First-principles data

## GaZn4Cu3Ni2 in P4/mmm, #123, (1 1 0) surface, non-spin-polarized
r2SCAN results
γ_surf: 1.39 J/m²